Calculated properties

Calculations on triisobutylaluminium adsorbed on amorphous SiO₂ film surface with an areal OH density of 4.1/nm² (1.45 nm² supercell, gas pressure 10 Pa) with transition-state theory on rev-vdW-DF2//r2SCAN+rVV10 (remark: not checked against measurements; one patch of a glass that a learned potential made; the slab has a lower form) yield a base-10 logarithm of the equilibrium fractional coverage of the intact adsorbate at 250 °C, without reactions of -3.5.